Simulation summary

We ran PBEsol on HSE06 geometries on Li on Ga's site next to Ti on Ga's site in β-Ga2O3 (C2/m) (charge 0, spin 1/2, on the Ga site with 4 O at a mean 1.84 Å and the Ga site with 6 O at a mean 2.00 Å, about C1 symmetry, nucleus: Ti with 6 O at 1.75 to 2.21 Å, part of the defect, 4.52 Å from the atom with the most spin) (remark: not checked against measurements) and found that its quadrupole coupling eQVzz/h of ⁴⁷Ti is -37.0 MHz.

We ran DD-PBE0 on HSE06 geometries on Co replacing Ti (Co_{Ti}) in rutile titania (charge +1, spin 1, about C1 symmetry, nucleus: Ti with 6 O at 1.82 to 2.17 Å, 2.17 Å from the atom with the most spin) (remark: not checked against measurements; this charge is never the stable one; the sign means little, as η is near 1) and found that its quadrupole coupling eQVzz/h of ⁴⁷Ti is 25.4 MHz.

We ran r2SCAN on HSE06 geometries on the complex formed by Al replacing Ti and an O monovacancy (Al_{Ti}–V_{O}) in tetragonal STO (I4/mcm, no. 140) (charge +2, spin 1/2, on the O site with 4 Sr and 2 Ti at a mean 2.49 Å, about C1 symmetry, nucleus: Ti with 6 O at 1.83 to 2.28 Å, 2.28 Å from the atom with the most spin, mean of 2 alike) (remark: some of the distortion may be the host's own) and found that its quadrupole coupling eQVzz/h of ⁴⁷Ti is 30.3 MHz and its net spin on the atom (in its Voronoi cell) is -0.006 electrons.

We ran PBEsol on HSE06 geometries on the complex formed by Mg replacing Al and Ti replacing Al (Mg_{Al}–Ti_{Al}) in 2H-aluminum nitride (charge -1, spin 1/2, about Cs symmetry, nucleus: Ti with 4 N at 1.90 to 2.09 Å, part of the defect and with the most spin) (remark: not checked against measurements) and found that its quadrupole coupling eQVzz/h of ⁴⁷Ti is 24.4 MHz.

When the complex formed by Si on the C site and Ti replacing Si (Si_{C}–Ti_{Si}) in 4H-silicon carbide (4H polytype, charge +3, spin 1/2, on the quasi-cubic site of C and the quasi-cubic site of Si, about Cs symmetry, nucleus: Ti with 2 Si at 2.25 to 2.29 Å and 4 C at 2.33 to 2.63 Å, part of the defect and with the most spin) is calculated with r2SCAN on HSE06 geometries (remark: not checked against measurements; the ground state is unsure), the quadrupole coupling eQVzz/h of ⁴⁷Ti is -70.3 MHz.

When Ti replacing Y (Ti_{Y}) in C-type yttria (charge +2, spin 1/2, on the Y site with 6 O at a mean 2.28 Å, about C1 symmetry, nucleus: Ti with 5 O at 1.85 to 2.13 Å, part of the defect, 2.93 Å from the atom with the most spin) is calculated with r2SCAN on HSE06 geometries (remark: not checked against measurements), the quadrupole coupling eQVzz/h of ⁴⁷Ti is 18.3 MHz.

When F on O's site next to Ti on Hf's site in HfZrO4 (Pc) (polar orthorhombic phase, Hf and Zr in alternate (001) planes, charge 0, spin 1/2, on the O site with 2 Hf and 1 Zr at a mean 2.11 Å, about C1 symmetry, nucleus: Ti with 6 O at 2.02 to 2.43 Å and 1 F at 2.15 Å, part of the defect and with the most spin) is calculated with PBEsol on HSE06 geometries (remark: not checked against measurements), the quadrupole coupling eQVzz/h of ⁴⁷Ti is 40.8 MHz.

We ran r2SCAN on HSE06 geometries on Si on Hf's site next to Ti on Hf's site in HfO2 (Pca21) (charge +1, spin 1/2, about C1 symmetry, nucleus: Ti with 6 O at 1.84 to 2.24 Å, part of the defect, 5.13 Å from the atom with the most spin) (remark: not checked against measurements; a lower, rearranged state exists; the electron may be partly the host's own) and found that its quadrupole coupling eQVzz/h of ⁴⁷Ti is 24.5 MHz.